Compound & Space group & System & Theory & Remark & Result \\
\hline
Ta₂NbW₃ & #65 & (010)-oriented surface, 6.8 Å film & HSE06 & - & DOS within ~0.2 eV of E_F 0.770 states/eV per atom \\
NiCd₃ & #221 & (111)-oriented surface, 7.1 Å film & BLYP & doubtful & DOS within ~0.2 eV of E_F 0.656 states/eV per atom \\
Au₆Ag₅Sn & - & (010) film, about 9 Å thick ({11-20} on the underlying hexagonal axes), with Pd for the outermost Ag & PBEsol & doubtful & DOS within ~0.2 eV of E_F 0.367 states/eV per atom \\
TiSTe & P2/m & - & HSE06+D3(BJ) & - & DOS within ~0.2 eV of E_F 0.144 states/eV per atom \\
In5Sn6 & C2/m & (110) surface, 5.4 Å film & HISS & - & DOS within ~0.2 eV of E_F 0.399 states/eV per atom \\
Cu₂In₂Sb & #12 & (100)-oriented surface, 17.2 Å film & TASK & - & DOS within ~0.2 eV of E_F 0.313 states/eV per atom \\
Ba₃Sr₂In₄ & #164 & (101̄1)-oriented surface, 4.6 Å film & WC & doubtful: the average over energy may be far from the value at the Fermi level itself, and can even change the other way & DOS within ~0.2 eV of E_F 0.939 states/eV per atom \\
Ru2Ir2CuAl3 & R-3m & - & LDA & - & DOS within ~0.2 eV of E_F 0.678 states/eV per atom \\
YFe₄Sn₆ & - & (001) film, about 9 Å thick (on the ordered crystal's own axes), with Pb for the outermost Sn & PBEsol & - & DOS within ~0.2 eV of E_F 0.805 states/eV per atom; spin polarisation in the vicinity of the Fermi level -30.81 %; largest on-site spin moment 1.955 Bohr magnetons \\
Ta₂Nb₂Ru & #139 & (101)-oriented surface, 9.4 Å film & HISS & - & DOS within ~0.2 eV of E_F 0.430 states/eV per atom \\
Al & Fm-3m & (001) surface, 12.0 Å film & LDA & - & DOS within ~0.2 eV of E_F 0.430 states/eV per atom \\
Rh₇Ni₂ & #162 & (0001)-oriented surface, 12.8 Å film & r²SCAN+rVV10 & - & DOS within ~0.2 eV of E_F 1.176 states/eV per atom; spin polarisation in the vicinity of the Fermi level -8.81 %; largest on-site spin moment 1.071 Bohr magnetons \\
Hf₂NbCN₂ & #107 & (110)-oriented surface, 9.0 Å film & r²SCAN & - & DOS within ~0.2 eV of E_F 0.312 states/eV per atom \\
Ti₂Pt₂Pd & #127 & - & LDA & - & DOS within ~0.2 eV of E_F 0.729 states/eV per atom \\
Hf4TiN4 & I4/m & - & r²SCAN & - & DOS within ~0.2 eV of E_F 0.435 states/eV per atom \\
Nb5IrRh4 & P4/mmm & (110) surface, 8.0 Å film & r²SCAN & - & DOS within ~0.2 eV of E_F 0.970 states/eV per atom \\